Simulation summary

RuPtAl2 in P4/mmm was studied in MACE-MPA-0 (machine-learned potential), where its average volume per atom equals 13.9 Å³/atom.